At the r²SCAN+U level, Co$_2$O(SO$_4$) (I4$_1$/amd) shows a theoretical density of 4.21 g/cm³ and a formation energy ΔE$_{cp}$ relative to the most competing phases of 48 meV per atom.